Ge2HfSc (#38) was studied in r2SCAN meta-GGA, where its electric field gradient Vzz at Sc equals -0.27 ×10²¹ V/m², its EFG asymmetry parameter η at the Sc site equals 0.03, its magnitude of the Sc quadrupole coupling constant equals 1.46 MHz, its position of the highest-frequency peak in the scandium NQR spectrum equals 0.313 MHz, its electric field gradient Vzz at Hf equals 1.45 ×10²¹ V/m² and its EFG asymmetry parameter η at the Hf site equals 0.46.
Mg2Al3Sn (R-3m) was studied in r2SCAN meta-GGA, where its electric field gradient Vzz at Mg equals 0.31 ×10²¹ V/m², its EFG asymmetry parameter η at the Mg site equals 0.00, its magnitude of the Mg quadrupole coupling constant equals 1.48 MHz, its position of the highest-frequency peak in the magnesium NQR spectrum equals 0.443 MHz, its electric field gradient Vzz at Al equals 2.27 ×10²¹ V/m² and its EFG asymmetry parameter η at the Al site equals 0.28.
Within r2SCAN meta-GGA, Ba2Pd6InP (R-3m) is found to have an electric field gradient Vzz at Ba of -1.26 ×10²¹ V/m², an EFG asymmetry parameter η at the Ba site of 0.00, a magnitude of the Ba quadrupole coupling constant of 7.18 MHz, a position of the highest-frequency peak in the barium NQR spectrum of 3.59 MHz, an electric field gradient Vzz at In of -28.8 ×10²¹ V/m² and an EFG asymmetry parameter η at the In site of 0.00.
Within r2SCAN+U, Ba2PuTiO6 (Fm-3m) is found to have an electric field gradient Vzz at Ba of 0.42 ×10²¹ V/m², an EFG asymmetry parameter η at the Ba site of 0.00, a magnitude of the Ba quadrupole coupling constant of 2.41 MHz, a position of the highest-frequency peak in the barium NQR spectrum of 1.20 MHz, an electric field gradient Vzz at Ti of 0.33 ×10²¹ V/m² and an EFG asymmetry parameter η at the Ti site of 0.00.
AuCuPdTi (#119) was studied in r2SCAN meta-GGA, where its electric field gradient Vzz at Ti equals 3.48 ×10²¹ V/m², its EFG asymmetry parameter η at the Ti site equals 0.00, its magnitude of the Ti quadrupole coupling constant equals 20.8 MHz, its position of the highest-frequency peak in the titanium NQR spectrum equals 4.45 MHz, its electric field gradient Vzz at Pd equals -5.42 ×10²¹ V/m² and its EFG asymmetry parameter η at the Pd site equals 0.00.
Within r2SCAN meta-GGA, Mg5In4Sn2 (Pbam) is found to have an electric field gradient Vzz at Sn of -10.9 ×10²¹ V/m² and an EFG asymmetry parameter η at the Sn site of 0.23.
CaGeNi4 (#65) was studied in r2SCAN meta-GGA, where its electric field gradient Vzz at Ca equals 3.09 ×10²¹ V/m², its EFG asymmetry parameter η at the Ca site equals 0.54, its magnitude of the Ca quadrupole coupling constant equals 3.05 MHz, its position of the highest-frequency peak in the calcium NQR spectrum equals 0.634 MHz, its electric field gradient Vzz at Ge equals 7.31 ×10²¹ V/m² and its EFG asymmetry parameter η at the Ge site equals 0.34.
GeHfSi (#63) was studied in r2SCAN meta-GGA, where its electric field gradient Vzz at Hf equals -3.43 ×10²¹ V/m², its EFG asymmetry parameter η at the Hf site equals 0.36, its magnitude of the Hf quadrupole coupling constant equals 279 MHz, its position of the highest-frequency peak in the hafnium NQR spectrum equals 59.0 MHz, its electric field gradient Vzz at Ge equals 15.4 ×10²¹ V/m² and its EFG asymmetry parameter η at the Ge site equals 0.41.
Within r2SCAN+rVV10, AgIn5Te8 (#111) is found to have an electric field gradient Vzz at Ag of -0.193 ×10²¹ V/m² and an EFG asymmetry parameter η at the Ag site of 0.00.
Within r2SCAN meta-GGA, CuO9Se3Sr2 (#2) is found to have an electric field gradient Vzz at Cu of -16.1 ×10²¹ V/m², an EFG asymmetry parameter η at the Cu site of 0.05, a magnitude of the Cu quadrupole coupling constant of 85.6 MHz and a position of the highest-frequency peak in the copper NQR spectrum of 42.8 MHz.
Within r2SCAN meta-GGA, Ca2NPZn (#11) is found to have an electric field gradient Vzz at N of 2.46 ×10²¹ V/m², an EFG asymmetry parameter η at the N site of 0.66, a magnitude of the N quadrupole coupling constant of 1.22 MHz and a position of the highest-frequency peak in the nitrogen NQR spectrum of 1.11 MHz.
Ba2Ga3GeIn4 (#115) was studied in r2SCAN meta-GGA, where its electric field gradient Vzz at Ba equals 2.11 ×10²¹ V/m², its EFG asymmetry parameter η at the Ba site equals 0.60, its magnitude of the Ba quadrupole coupling constant equals 12.0 MHz, its position of the highest-frequency peak in the barium NQR spectrum equals 6.36 MHz, its electric field gradient Vzz at Ge equals -9.88 ×10²¹ V/m² and its EFG asymmetry parameter η at the Ge site equals 0.00.
ordered Zr0.5Ti1.5C (#164) was studied in r2SCAN meta-GGA, where its electric field gradient Vzz at Zr equals -0.84 ×10²¹ V/m², its EFG asymmetry parameter η at the Zr site equals 0.00, its magnitude of the Zr quadrupole coupling constant equals 3.56 MHz, its position of the highest-frequency peak in the zirconium NQR spectrum equals 1.07 MHz, its electric field gradient Vzz at Ti equals 1.75 ×10²¹ V/m² and its EFG asymmetry parameter η at the Ti site equals 0.49.
Within r2SCAN+rVV10, CuF3O2 (#10) is found to have an electric field gradient Vzz at Cu of 1.60 ×10²¹ V/m², an EFG asymmetry parameter η at the Cu site of 0.65, a magnitude of the Cu quadrupole coupling constant of 8.51 MHz, a position of the highest-frequency peak in the copper NQR spectrum of 4.54 MHz, an electric field gradient Vzz at O of 12.6 ×10²¹ V/m² and an EFG asymmetry parameter η at the O site of 0.21.
BaGe2PtZn (#119) was studied in r2SCAN meta-GGA, where its electric field gradient Vzz at Ba equals -2.14 ×10²¹ V/m², its EFG asymmetry parameter η at the Ba site equals 0.00, its magnitude of the Ba quadrupole coupling constant equals 12.2 MHz, its position of the highest-frequency peak in the barium NQR spectrum equals 6.10 MHz, its electric field gradient Vzz at Zn equals -0.61 ×10²¹ V/m² and its EFG asymmetry parameter η at the Zn site equals 0.00.
Within r2SCAN meta-GGA, HfMgNZr2 (#123) is found to have an electric field gradient Vzz at Mg of -0.16 ×10²¹ V/m², an EFG asymmetry parameter η at the Mg site of 0.00, a magnitude of the Mg quadrupole coupling constant of 0.767 MHz, a position of the highest-frequency peak in the magnesium NQR spectrum of 0.230 MHz, an electric field gradient Vzz at Hf of -42.2 ×10²¹ V/m² and an EFG asymmetry parameter η at the Hf site of 0.00.
Within r2SCAN+rVV10, Li2Pb3Te6Th (#12) is found to have an electric field gradient Vzz at Li of -0.006 ×10²¹ V/m², an EFG asymmetry parameter η at the Li site of 0.34, a magnitude of the Li quadrupole coupling constant of 0.0061 MHz, a position of the highest-frequency peak in the lithium NQR spectrum of 0.0031 MHz, an electric field gradient Vzz at Th of 4.08 ×10²¹ V/m² and an EFG asymmetry parameter η at the Th site of 0.42.
CuRh4Zr5 (#123) was studied in r2SCAN meta-GGA, where its electric field gradient Vzz at Cu equals 2.69 ×10²¹ V/m², its EFG asymmetry parameter η at the Cu site equals 0.00, its magnitude of the Cu quadrupole coupling constant equals 14.3 MHz and its position of the highest-frequency peak in the copper NQR spectrum equals 7.17 MHz.
Within r2SCAN meta-GGA, GeLaRhSi2 (#107) is found to have an electric field gradient Vzz at La of 0.76 ×10²¹ V/m², an EFG asymmetry parameter η at the La site of 0.00, a magnitude of the La quadrupole coupling constant of 3.77 MHz, a position of the highest-frequency peak in the lanthanum NQR spectrum of 0.808 MHz, an electric field gradient Vzz at Rh of -2.66 ×10²¹ V/m² and an EFG asymmetry parameter η at the Rh site of 0.00.
Within r2SCAN meta-GGA, AgSnTm (#189) is found to have an electric field gradient Vzz at Ag of -0.82 ×10²¹ V/m² and an EFG asymmetry parameter η at the Ag site of 0.01.
CdKNaO2 (#12) was studied in r2SCAN meta-GGA, where its electric field gradient Vzz at K equals -2.37 ×10²¹ V/m², its EFG asymmetry parameter η at the K site equals 0.70, its magnitude of the K quadrupole coupling constant equals 3.45 MHz, its position of the highest-frequency peak in the potassium NQR spectrum equals 1.86 MHz, its electric field gradient Vzz at Na equals 1.17 ×10²¹ V/m² and its EFG asymmetry parameter η at the Na site equals 0.52.
Cu3Si (tricopper silicide) (#139) was studied in r2SCAN meta-GGA, where its electric field gradient Vzz at Si equals 0.06 ×10²¹ V/m² and its EFG asymmetry parameter η at the Si site equals 0.00.
ordered HfGe0.5Si0.5 (#11) was studied in r2SCAN meta-GGA, where its electric field gradient Vzz at Ge equals -6.16 ×10²¹ V/m², its EFG asymmetry parameter η at the Ge site equals 0.94, its magnitude of the Ge quadrupole coupling constant equals 29.2 MHz, its position of the highest-frequency peak in the germanium NQR spectrum equals 4.50 MHz, its electric field gradient Vzz at Si equals -1.95 ×10²¹ V/m² and its EFG asymmetry parameter η at the Si site equals 0.08.
INaO6V (#149) was studied in r2SCAN meta-GGA, where its electric field gradient Vzz at O equals 12.3 ×10²¹ V/m², its EFG asymmetry parameter η at the O site equals 0.31, its magnitude of the O quadrupole coupling constant equals 7.59 MHz and its position of the highest-frequency peak in the oxygen NQR spectrum equals 2.23 MHz.